Computed values

crystal	space group	case	functional	result
Al8Se7S	P3m1	Te substituting for Se (site 4 of 7), 1 in 28	PBE+D3(BJ)	energy of substitution 0.95 eV
brucite MgH2O2	P-3m1, No. 164	atomically thin sheet, 5-layer-thick film	optB86b-vdW	mh* (harmonic average over directions) 1.040 mₑ